Simulation summary

[HSE] a Si vacancy near the interface of SiO2 on Si(001) (model 3), 2.0 Å into the Si from interface 2, at a site bonded to 4 Si (remark: one site in one model; one charge is only metastable; the defect moves or rebonds away from this site; includes a wider rearrangement of the stack; not converged with the cell's size; this method missed its lab check): Fermi energy relative to the Si VBM at which charge states -1 and -2 are equally stable = 1.45 eV, (-1/-2) charge transition level below the CBM of Si = -0.32 eV, thermodynamic charge-state transition energy (-1/-2) measured from the valence band top of amorphous SiO2 = 5.60 eV, Ec − E(-1/-2), amorphous SiO2 = 1.88 eV